Computed values

Formula, Space group, Method, Remark, Maximum zone-center phonon frequency (no LO-TO splitting) [cm^-1]
ZnCd₂Cl₆, "P-3m1, trigonal", PET-MAD-S 1.6+D3(BJ) (machine-learned potential), without LO-TO splitting, 259